DFT results

crystal	system	functional	remark	quadrupole coupling C_Q of ¹⁷O [MHz]
amorphous InGaZnO4 of low density (4.75 g/cm³)	O atom (bonded to 1 In, 1 Ga and 1 Zn at 1.85 to 2.02 Å), defect-free, quenched sample 6	LAK on r2SCAN geometries	such values missed their lab check; a learned potential made the glass	4.96